Simulation summary

ScNi2P2 in I4/mmm | anisotropic Eliashberg theory in PBEsol | superconducting temperature by anisotropic Eliashberg theory: 0.0 K
LiBaSrPt$_{3}$ in R3m | anisotropic Eliashberg theory in PBEsol | superconducting temperature by anisotropic Eliashberg theory: 0.5 K
BaPtSn$_{3}$ in I4mm | anisotropic Eliashberg theory in PBEsol | superconducting temperature by anisotropic Eliashberg theory: 0.0 K
CoBe$_{4}$Si in F-43m | anisotropic Eliashberg theory in PBEsol | superconducting temperature by anisotropic Eliashberg theory: 0.7 K